r2SCAN with a full core hole gives an O atom (of a hydroxyl; neighbours Ga at 1.88 Å (which has 4 O), In at 2.22 Å (5 O); H at 0.978 Å; 0.98 Å from the defect) at interstitial H (charge +1; as a hydroxyl; nearest metals Ga at 2.3 Å, Zn at 2.5 Å, In at 2.6 Å, Ga at 3.0 Å and In at 3.2 Å) in amorphous In-Ga-Zn-O (In:Ga:Zn = 2:3:1) (broadening of 1 eV, energy axis shifted so the ZnO peak matches experiment) (remark: such values missed their lab check; a learned potential made the glass) an onset of the O K-edge absorption (where the cross-section reaches 0.25 Mb) of 533.71 eV, a centroid of the O K-edge absorption (over 528 to 548 eV) of 539.14 eV, a peak energy of the O K-edge absorption (1st of 2 peaks) of 536.7 eV and a peak energy of the O K-edge absorption (2nd of 2 peaks) of 546.0 eV.

r2SCAN with half a core hole predicts that an O atom (neighbours Ga at 1.87 Å (which has 4 O), Zn at 2.01 Å (4 O), Zn at 2.06 Å (4 O), Zn at 2.12 Å (5 O)) in amorphous oxide of Ga and Zn in the atomic ratio 1:2 (defect-free, melt-quenched sample 4, broadened by 1 eV, energy scale aligned to the experimental peak of ZnO) (remark: such values missed their lab check; a learned potential made the glass) has an onset of the O K-edge absorption (where the cross-section reaches 0.25 Mb) of 532.16 eV, a centroid of the O K-edge absorption (over 528 to 548 eV) of 538.93 eV, a peak energy of the O K-edge absorption (1st of 3 peaks) of 534.5 eV, a peak energy of the O K-edge absorption (2nd of 3 peaks) of 539.3 eV and a peak energy of the O K-edge absorption (3rd of 3 peaks) of 541.9 eV.

LAK with a full core hole on r2SCAN geometries gives an O atom (of a hydroxyl; neighbours Ga at 1.83 Å (which has 4 O), In at 2.16 Å (6 O), In at 2.26 Å (7 O); H at 1.110 Å; 1.11 Å from the defect) at interstitial H (charge +1; as a hydroxyl; nearest metals Ga at 2.4 Å, Ga at 2.5 Å, In at 2.6 Å, In at 2.6 Å and In at 2.7 Å) in amorphous oxide of In and Ga in the atomic ratio 1:1 (broadening of 1 eV, energy axis shifted so the ZnO peak matches experiment) (remark: such values missed their lab check; a learned potential made the glass) an onset of the O K-edge absorption (where the cross-section reaches 0.25 Mb) of 533.52 eV, a centroid of the O K-edge absorption (over 528 to 548 eV) of 540.05 eV, a peak energy of the O K-edge absorption (1st of 2 peaks) of 535.1 eV and a peak energy of the O K-edge absorption (2nd of 2 peaks) of 541.2 eV.

r2SCAN with a full core hole gives an O atom (neighbours Ga at 1.77 Å (which has 4 O), Ga at 1.78 Å (4 O); 1.89 Å from the defect) at an O vacancy (charge +2; the missing O was bonded to 3 Ga; nearest metals Ga at 2.4 Å, Ga at 2.7 Å, Ga at 2.8 Å, Ga at 3.0 Å and Ga at 3.0 Å) in amorphous Ga2O3 (broadening of 1 eV, energy axis shifted so the ZnO peak matches experiment) (remark: such values missed their lab check; a learned potential made the glass) an onset of the O K-edge absorption (where the cross-section reaches 0.25 Mb) of 531.35 eV, a centroid of the O K-edge absorption (over 528 to 548 eV) of 538.74 eV, a peak energy of the O K-edge absorption (1st of 4 peaks) of 535.9 eV, a peak energy of the O K-edge absorption (2nd of 4 peaks) of 538.0 eV, a peak energy of the O K-edge absorption (3rd of 4 peaks) of 541.4 eV and a peak energy of the O K-edge absorption (4th of 4 peaks) of 545.6 eV.

r2SCAN with half a core hole predicts that an O atom (neighbours Ga at 1.80 Å (which has 4 O), In at 2.13 Å (5 O), In at 2.20 Å (5 O); 2.74 Å from the defect) at an O vacancy (charge 0; the missing O was bonded to 2 In and 2 Ga; nearest metals Ga at 1.8 Å, In at 1.9 Å, Ga at 2.4 Å, In at 2.6 Å and Ga at 3.4 Å) in amorphous InGaZnO4 of low density (5.53 g/cm³) (1 eV broadening, energy scale calibrated to ZnO's measured peak) (remark: such values missed their lab check; a learned potential made the glass) has an onset of the O K-edge absorption (where the cross-section reaches 0.25 Mb) of 531.94 eV, a centroid of the O K-edge absorption (over 528 to 548 eV) of 538.48 eV, a peak energy of the O K-edge absorption (1st of 3 peaks) of 533.2 eV, a peak energy of the O K-edge absorption (2nd of 3 peaks) of 535.7 eV and a peak energy of the O K-edge absorption (3rd of 3 peaks) of 543.4 eV.

LAK with a full core hole on r2SCAN geometries gives an O atom (neighbours Zn at 1.94 Å (which has 4 O), In at 2.16 Å (6 O), In at 2.33 Å (6 O), In at 2.34 Å (5 O)) in amorphous In-Ga-Zn-O (In:Ga:Zn = 3:1:2) (defect-free, melt-quenched sample 7, broadened by 1 eV, energy scale aligned to the experimental peak of ZnO) (remark: such values missed their lab check; a learned potential made the glass) an onset of the O K-edge absorption (where the cross-section reaches 0.25 Mb) of 531.57 eV, a centroid of the O K-edge absorption (over 528 to 548 eV) of 538.03 eV, a peak energy of the O K-edge absorption (1st of 2 peaks) of 533.4 eV and a peak energy of the O K-edge absorption (2nd of 2 peaks) of 536.9 eV.

LAK with a full core hole on r2SCAN geometries predicts that an O atom (neighbours Zn at 1.87 Å (which has 4 O), Ga at 1.87 Å (3 O), Zn at 1.91 Å (4 O); 2.42 Å from the defect) at an O vacancy (charge 0; the missing O was bonded to 1 Ga and 3 Zn; nearest metals Ga at 1.5 Å, Zn at 1.6 Å, Zn at 2.7 Å, Zn at 2.8 Å and Zn at 3.1 Å) in amorphous oxide of Ga and Zn in the atomic ratio 1:5 (broadening of 1 eV, energy axis shifted so the ZnO peak matches experiment) (remark: such values missed their lab check; a learned potential made the glass) has an onset of the O K-edge absorption (where the cross-section reaches 0.25 Mb) of 531.80 eV, a centroid of the O K-edge absorption (over 528 to 548 eV) of 538.88 eV, a peak energy of the O K-edge absorption (1st of 2 peaks) of 536.2 eV and a peak energy of the O K-edge absorption (2nd of 2 peaks) of 545.6 eV.

r2SCAN with half a core hole predicts that an O atom (of a hydroxyl; neighbours Ga at 1.83 Å (which has 4 O), Ga at 2.07 Å (5 O); H at 0.983 Å; 0.98 Å from the defect) at interstitial H (charge +1; as a hydroxyl; nearest metals Ga at 2.3 Å, Ga at 2.6 Å, Ga at 2.6 Å, Ga at 2.7 Å and Ga at 2.9 Å) in amorphous oxide of In and Ga in the atomic ratio 1:5 (broadening of 1 eV, energy axis shifted so the ZnO peak matches experiment) (remark: such values missed their lab check; a learned potential made the glass) has an onset of the O K-edge absorption (where the cross-section reaches 0.25 Mb) of 534.09 eV, a centroid of the O K-edge absorption (over 528 to 548 eV) of 540.65 eV, a peak energy of the O K-edge absorption (1st of 2 peaks) of 540.4 eV and a peak energy of the O K-edge absorption (2nd of 2 peaks) of 541.9 eV.

r2SCAN with half a core hole predicts that an O atom (neighbours In at 2.10 Å (which has 5 O), In at 2.16 Å (6 O), In at 2.19 Å (6 O)) in amorphous In2O3 (defect-free, quenched sample 2, rearranged to a lower form, 1 eV broadening, energy scale calibrated to ZnO's measured peak) (remark: such values missed their lab check; a learned potential made the glass) has an onset of the O K-edge absorption (where the cross-section reaches 0.25 Mb) of 530.61 eV, a centroid of the O K-edge absorption (over 528 to 548 eV) of 538.17 eV, a peak energy of the O K-edge absorption (1st of 2 peaks) of 533.1 eV and a peak energy of the O K-edge absorption (2nd of 2 peaks) of 536.8 eV.

r2SCAN with a full core hole predicts that an O atom (of a hydroxyl; neighbours Zn at 2.02 Å (which has 4 O), Zn at 2.08 Å (4 O), In at 2.46 Å (5 O); H at 0.989 Å; 0.99 Å from the defect) at interstitial H (charge +1; as a hydroxyl; nearest metals Zn at 2.2 Å, Zn at 2.4 Å, Ga at 2.4 Å, In at 2.7 Å and Zn at 2.8 Å) in amorphous In-Ga-Zn-O (In:Ga:Zn = 1:3:6) (broadening of 1 eV, energy axis shifted so the ZnO peak matches experiment) (remark: such values missed their lab check; a learned potential made the glass) has an onset of the O K-edge absorption (where the cross-section reaches 0.25 Mb) of 533.23 eV, a centroid of the O K-edge absorption (over 528 to 548 eV) of 539.26 eV, a peak energy of the O K-edge absorption (1st of 3 peaks) of 537.5 eV, a peak energy of the O K-edge absorption (2nd of 3 peaks) of 539.1 eV and a peak energy of the O K-edge absorption (3rd of 3 peaks) of 547.2 eV.

r2SCAN with half a core hole predicts that an O atom (neighbours Zn at 2.03 Å (which has 4 O), Zn at 2.06 Å (4 O), Zn at 2.11 Å (5 O), In at 2.38 Å (6 O)) in amorphous oxide of In and Zn in the atomic ratio 1:2 (defect-free, melt-quenched sample 1, broadened by 1 eV, energy scale aligned to the experimental peak of ZnO) (remark: such values missed their lab check; a learned potential made the glass) has an onset of the O K-edge absorption (where the cross-section reaches 0.25 Mb) of 531.16 eV, a centroid of the O K-edge absorption (over 528 to 548 eV) of 537.90 eV, a peak energy of the O K-edge absorption (1st of 3 peaks) of 534.3 eV, a peak energy of the O K-edge absorption (2nd of 3 peaks) of 536.8 eV and a peak energy of the O K-edge absorption (3rd of 3 peaks) of 544.4 eV.

r2SCAN with a full core hole gives an O atom (neighbours Zn at 1.92 Å (which has 4 O), Ga at 2.07 Å (5 O), Zn at 2.24 Å (5 O), In at 2.30 Å (5 O), In at 2.34 Å (5 O); 2.88 Å from the defect) at an O vacancy (charge +2; the missing O was bonded to 3 In and 1 Zn; nearest metals In at 2.3 Å, In at 2.3 Å, In at 2.4 Å, Zn at 2.8 Å and Zn at 3.3 Å) in amorphous In-Ga-Zn oxide (In:Ga:Zn = 2:1:3) (1 eV broadening, energy scale calibrated to ZnO's measured peak) (remark: such values missed their lab check; a learned potential made the glass) an onset of the O K-edge absorption (where the cross-section reaches 0.25 Mb) of 531.65 eV, a centroid of the O K-edge absorption (over 528 to 548 eV) of 538.57 eV, a peak energy of the O K-edge absorption (1st of 4 peaks) of 533.1 eV, a peak energy of the O K-edge absorption (2nd of 4 peaks) of 535.1 eV, a peak energy of the O K-edge absorption (3rd of 4 peaks) of 540.0 eV and a peak energy of the O K-edge absorption (4th of 4 peaks) of 547.3 eV.

LAK with a full core hole on r2SCAN geometries gives an O atom (neighbours Zn at 1.95 Å (which has 4 O), Zn at 1.96 Å (4 O), Zn at 2.06 Å (4 O), Zn at 2.10 Å (4 O)) in amorphous oxide of In and Zn in the atomic ratio 1:5 (defect-free, melt-quenched sample 2, broadened by 1 eV, energy scale aligned to the experimental peak of ZnO) (remark: such values missed their lab check; a learned potential made the glass) an onset of the O K-edge absorption (where the cross-section reaches 0.25 Mb) of 532.03 eV, a centroid of the O K-edge absorption (over 528 to 548 eV) of 538.31 eV, a peak energy of the O K-edge absorption (1st of 4 peaks) of 534.5 eV, a peak energy of the O K-edge absorption (2nd of 4 peaks) of 536.8 eV, a peak energy of the O K-edge absorption (3rd of 4 peaks) of 543.8 eV and a peak energy of the O K-edge absorption (4th of 4 peaks) of 546.7 eV.

LAK with a full core hole on r2SCAN geometries predicts that an O atom (neighbours Zn at 2.00 Å (which has 4 O), In at 2.09 Å (4 O), Zn at 2.11 Å (4 O), In at 2.30 Å (6 O); 2.69 Å from the defect) at an O vacancy (charge +2; the missing O was bonded to 2 In and 2 Zn; nearest metals Zn at 2.1 Å, In at 2.2 Å, In at 2.3 Å, Zn at 2.4 Å and Zn at 3.2 Å) in amorphous In-Ga-Zn-O (In:Ga:Zn = 5:1:6) (broadening of 1 eV, energy axis shifted so the ZnO peak matches experiment) (remark: such values missed their lab check; a learned potential made the glass) has an onset of the O K-edge absorption (where the cross-section reaches 0.25 Mb) of 531.41 eV, a centroid of the O K-edge absorption (over 528 to 548 eV) of 538.16 eV and a peak energy of the O K-edge absorption (the only peak) of 533.9 eV.

LAK with a full core hole on r2SCAN geometries gives an O atom (of a hydroxyl; neighbours Zn at 2.09 Å (which has 4 O), In at 2.19 Å (6 O), In at 2.34 Å (6 O); H at 0.986 Å; 0.99 Å from the defect) at interstitial H (charge +1; as a hydroxyl; nearest metals Zn at 2.4 Å, Zn at 2.4 Å, Zn at 2.6 Å, In at 2.6 Å and In at 2.9 Å) in amorphous oxide of In and Zn in the atomic ratio 1:3 (broadening of 1 eV, energy axis shifted so the ZnO peak matches experiment) (remark: such values missed their lab check; a learned potential made the glass) an onset of the O K-edge absorption (where the cross-section reaches 0.25 Mb) of 533.62 eV, a centroid of the O K-edge absorption (over 528 to 548 eV) of 539.25 eV, a peak energy of the O K-edge absorption (1st of 3 peaks) of 535.8 eV, a peak energy of the O K-edge absorption (2nd of 3 peaks) of 539.0 eV and a peak energy of the O K-edge absorption (3rd of 3 peaks) of 543.6 eV.

LAK with a full core hole on r2SCAN geometries gives an O atom (neighbours Ga at 1.89 Å (which has 4 O), In at 2.13 Å (5 O), In at 2.19 Å (6 O)) in amorphous In-Ga-Zn oxide (In:Ga:Zn = 10:1:1) (defect-free, quenched sample 5, 1 eV broadening, energy scale calibrated to ZnO's measured peak) (remark: such values missed their lab check; a learned potential made the glass) an onset of the O K-edge absorption (where the cross-section reaches 0.25 Mb) of 531.49 eV, a centroid of the O K-edge absorption (over 528 to 548 eV) of 538.16 eV, a peak energy of the O K-edge absorption (1st of 3 peaks) of 533.5 eV, a peak energy of the O K-edge absorption (2nd of 3 peaks) of 537.6 eV and a peak energy of the O K-edge absorption (3rd of 3 peaks) of 545.2 eV.

r2SCAN with a full core hole gives an O atom (neighbours Ga at 1.85 Å (which has 4 O), Zn at 2.03 Å (4 O), Zn at 2.04 Å (4 O), Zn at 2.07 Å (5 O)) in amorphous Ga-Zn oxide (Ga:Zn = 1:1) (defect-free, quenched sample 8, 1 eV broadening, energy scale calibrated to ZnO's measured peak) (remark: such values missed their lab check; a learned potential made the glass) an onset of the O K-edge absorption (where the cross-section reaches 0.25 Mb) of 532.59 eV, a centroid of the O K-edge absorption (over 528 to 548 eV) of 538.58 eV, a peak energy of the O K-edge absorption (1st of 2 peaks) of 534.7 eV and a peak energy of the O K-edge absorption (2nd of 2 peaks) of 541.1 eV.

r2SCAN with half a core hole predicts that an O atom (neighbours Ga at 1.87 Å (which has 4 O), Zn at 1.93 Å (4 O), In at 2.23 Å (6 O); 1.43 Å from the defect) at an O vacancy (charge +2; the missing O was bonded to 2 Ga and 1 Zn; nearest metals Zn at 2.0 Å, Ga at 2.3 Å, Ga at 2.6 Å, In at 3.0 Å and Ga at 3.7 Å) in amorphous In-Ga-Zn oxide (In:Ga:Zn = 1:4:1) (1 eV broadening, energy scale calibrated to ZnO's measured peak) (remark: such values missed their lab check; a learned potential made the glass; includes a lasting rearrangement of the glass) has an onset of the O K-edge absorption (where the cross-section reaches 0.25 Mb) of 531.92 eV, a centroid of the O K-edge absorption (over 528 to 548 eV) of 538.34 eV, a peak energy of the O K-edge absorption (1st of 3 peaks) of 535.2 eV, a peak energy of the O K-edge absorption (2nd of 3 peaks) of 537.1 eV and a peak energy of the O K-edge absorption (3rd of 3 peaks) of 545.1 eV.

r2SCAN with a full core hole gives an O atom (neighbours Ga at 1.86 Å (which has 4 O), Ga at 1.90 Å (5 O), Ga at 2.13 Å (5 O), Zn at 2.15 Å (3 O); 3.45 Å from the defect) at an O vacancy (charge 0; the missing O was bonded to 2 Ga and 1 Zn; nearest metals Zn at 1.6 Å, Ga at 1.7 Å, Ga at 1.7 Å, Ga at 3.2 Å and Ga at 3.7 Å) in amorphous Ga-Zn oxide (Ga:Zn = 5:1) (1 eV broadening, energy scale calibrated to ZnO's measured peak) (remark: such values missed their lab check; a learned potential made the glass) an onset of the O K-edge absorption (where the cross-section reaches 0.25 Mb) of 532.38 eV, a centroid of the O K-edge absorption (over 528 to 548 eV) of 539.18 eV, a peak energy of the O K-edge absorption (1st of 2 peaks) of 535.0 eV and a peak energy of the O K-edge absorption (2nd of 2 peaks) of 541.3 eV.

LAK with a full core hole on r2SCAN geometries predicts that an O atom (neighbours Ga at 1.83 Å (which has 4 O), In at 2.10 Å (6 O), In at 2.21 Å (6 O)) in amorphous In-Ga-Zn-O (In:Ga:Zn = 2:1:1) (defect-free, melt-quenched sample 5, broadened by 1 eV, energy scale aligned to the experimental peak of ZnO) (remark: such values missed their lab check; a learned potential made the glass) has an onset of the O K-edge absorption (where the cross-section reaches 0.25 Mb) of 531.74 eV, a centroid of the O K-edge absorption (over 528 to 548 eV) of 538.25 eV, a peak energy of the O K-edge absorption (1st of 3 peaks) of 533.5 eV, a peak energy of the O K-edge absorption (2nd of 3 peaks) of 538.6 eV and a peak energy of the O K-edge absorption (3rd of 3 peaks) of 541.6 eV.

LAK with a full core hole on r2SCAN geometries gives an O atom (of a hydroxyl; neighbours Ga at 2.05 Å (which has 6 O), In at 2.26 Å (5 O), In at 2.34 Å (6 O); H at 0.991 Å; 0.99 Å from the defect) at interstitial H (charge +1; as a hydroxyl; nearest metals Ga at 2.7 Å, In at 2.7 Å, In at 2.8 Å, In at 2.9 Å and In at 3.0 Å) in amorphous In-Ga-Zn-O (In:Ga:Zn = 4:1:1) (broadening of 1 eV, energy axis shifted so the ZnO peak matches experiment) (remark: such values missed their lab check; a learned potential made the glass; includes a lasting rearrangement of the glass) an onset of the O K-edge absorption (where the cross-section reaches 0.25 Mb) of 532.94 eV, a centroid of the O K-edge absorption (over 528 to 548 eV) of 539.52 eV, a peak energy of the O K-edge absorption (1st of 4 peaks) of 536.7 eV, a peak energy of the O K-edge absorption (2nd of 4 peaks) of 538.1 eV, a peak energy of the O K-edge absorption (3rd of 4 peaks) of 540.2 eV and a peak energy of the O K-edge absorption (4th of 4 peaks) of 542.4 eV.

LAK with a full core hole on r2SCAN geometries predicts that an O atom (neighbours Ga at 1.79 Å (which has 4 O), Zn at 1.90 Å (4 O), Ga at 1.96 Å (5 O)) in amorphous oxide of Ga and Zn in the atomic ratio 2:1 (defect-free, melt-quenched sample 1, broadened by 1 eV, energy scale aligned to the experimental peak of ZnO) (remark: such values missed their lab check; a learned potential made the glass) has an onset of the O K-edge absorption (where the cross-section reaches 0.25 Mb) of 532.27 eV, a centroid of the O K-edge absorption (over 528 to 548 eV) of 539.16 eV, a peak energy of the O K-edge absorption (1st of 4 peaks) of 533.9 eV, a peak energy of the O K-edge absorption (2nd of 4 peaks) of 537.4 eV, a peak energy of the O K-edge absorption (3rd of 4 peaks) of 539.3 eV and a peak energy of the O K-edge absorption (4th of 4 peaks) of 543.9 eV.

r2SCAN with a full core hole predicts that an O atom (neighbours In at 2.09 Å (which has 5 O), In at 2.19 Å (5 O), In at 2.25 Å (6 O)) in amorphous oxide of In and Zn in the atomic ratio 5:1 (defect-free, melt-quenched sample 5, broadened by 1 eV, energy scale aligned to the experimental peak of ZnO) (remark: such values missed their lab check; a learned potential made the glass) has an onset of the O K-edge absorption (where the cross-section reaches 0.25 Mb) of 531.01 eV, a centroid of the O K-edge absorption (over 528 to 548 eV) of 537.80 eV, a peak energy of the O K-edge absorption (1st of 4 peaks) of 532.6 eV, a peak energy of the O K-edge absorption (2nd of 4 peaks) of 535.1 eV, a peak energy of the O K-edge absorption (3rd of 4 peaks) of 538.9 eV and a peak energy of the O K-edge absorption (4th of 4 peaks) of 543.6 eV.

LAK with a full core hole on r2SCAN geometries gives an O atom (neighbours Zn at 2.00 Å (which has 4 O), In at 2.08 Å (5 O), In at 2.23 Å (6 O), In at 2.27 Å (6 O)) in amorphous In-Ga-Zn-O (In:Ga:Zn = 3:2:1) (defect-free, melt-quenched sample 7, broadened by 1 eV, energy scale aligned to the experimental peak of ZnO) (remark: such values missed their lab check; a learned potential made the glass) an onset of the O K-edge absorption (where the cross-section reaches 0.25 Mb) of 531.75 eV, a centroid of the O K-edge absorption (over 528 to 548 eV) of 538.26 eV, a peak energy of the O K-edge absorption (1st of 4 peaks) of 533.4 eV, a peak energy of the O K-edge absorption (2nd of 4 peaks) of 537.7 eV, a peak energy of the O K-edge absorption (3rd of 4 peaks) of 539.7 eV and a peak energy of the O K-edge absorption (4th of 4 peaks) of 543.3 eV.